## a-GeO2, reaction Ge-O + H2 → Ge-H + H-O of one molecule with one Ge-O bond, before the reactant molecule is introduced, at a 1.74 Å bond chosen as representative, target Ge bound to 4 O, leaving-group O shared by 2 Ge with a bridging angle of 126°
r²SCAN+rVV10 results
remark: a learned potential made the glass
Bader charge on Ge at the site of attack: 2.50 e
Bader charge on the leaving O atom: -1.25 e

## a-GeS2, reaction Ge-S + H2O → Ge-OH + H-S of one molecule with one Ge-S bond, at one 2.14 Å bond picked for a low transition state and for a low product, with the attacked Ge bonded to 3 S, and the leaving S to 2 Ge at an angle of 100° to the bond, before the molecule comes
r²SCAN+rVV10 results
remark: a learned potential made the glass
Bader charge on Ge at the site of attack: 1.31 e
Bader charge on the leaving S atom: -0.66 e